First-principles data

formula & space group & system & theory & remark & result \\
\hline
GaZnTi & P$\bar{6}$m2, No. 187 & (11$\bar{2}$0) surface plane, 8.4 Å thick & HSEsol & - & calculated bandgap energy 0.0 eV \\
YBr3 & R-3 & sheet, 3 layers & HISS & - & ionization energy 8.7 eV \\
ordered Sr$_{3.5}$Ca$_{0.5}$NiS$_{6}$ & R32, No. 155 & - & DFT (LDA) & doubtful: it includes the strain energy of another functional's geometry & energy relative to the composition-weighted average of Ca$_{4}$NiS$_{6}$ and Sr$_{4}$NiS$_{6}$ in their R$\bar{3}$c forms -10.70 meV/atom \\
NiCo$_{8}$MoTa$_{2}$ & P3m1, No. 156 & neutral Mo$_\text{Ta}$ (next to 10 Co, 3 Ni and 3 Ta), pure-element reservoirs, 36-atom supercell & DFT-PBEsol & - & formation energy E$_{f}$ 0.8 eV \\
AgTeO3 & C2/m & - & PBEsol+D3 & - & density of states N(E) averaged over approximately E$_{F}$ ± 0.4 eV 0.414 states/eV per atom \\
InAg$_{3}$Mg$_{2}$ & P$\bar{3}$m1, No. 164 & (10$\bar{1}$0) surface plane, 8.1 Å thick & DFT-r2SCAN & - & mean nearest-neighbor separation 2.794 Å; film thickness (nucleus to nucleus) 6.172 Å; shortest interatomic distance 2.767 Å \\
AlNiIrY$_{2}$ & Imm2, No. 44 & - & DFT-HSE06 & - & density of states N(E) averaged over approximately E$_{F}$ ± 0.4 eV 0.531 states/eV per atom \\
rocksalt strontium oxide & Fm$\bar{3}$m, No. 225 & Br$_\text{O}$, 1 in every 16 substituted & DFT-r2SCAN & doubtful: the moment doesn't fit the electron count, so bands are partly filled on this k-mesh & cell spin magnetic moment 0.774 μB; maximum atom-resolved spin moment 0.022 μB \\